Calculated properties

hydroxylated (101) face of α-cristobalite SiO₂ with 4.9 OH nm⁻² present as single silanols, band of the antisymmetric deformation of CH3 bonded to O (6 modes per cell) at the reacting site after the step Hf-O-H* + Ti(OMe)4 → Hf-O-Ti(OMe)3* + MeOH (earlier: HfCl4 binds at O-H and loses Cl as HCl, then H2O replaces the grafted group's Cl with OH, releasing HCl (three times)), cell covering 1.6 square nanometres
functional: rev-vdW-DF2
remark: such values missed their lab check in r2SCAN+rVV10; the product may have lower forms
harmonic freq. (intensity-weighted avg.): 1435 cm⁻¹